DFT results

β-Si3N4(0001) with 6.0 NH2 and 6.0 NH per nm², then modified (added HCl: 2.7 per nm²), recoil ejection of NH4 from the surface, kick along the outward normal to the group NH4 as a whole, which has no covalent bonds to the surface and whose N lies 1.01 Å below the highest atom, 1.50 nm² cell at 0 K by DFT-r2SCAN -> mean N-H bond length within the group (before the kick) 1.04 Å, H-Cl distance at its nearest contact with the surface (before the kick) 2.02 Å, total Bader charge of the group (before the kick) 0.77 e, Bader charge of the kicked N (before the kick) -1.34 e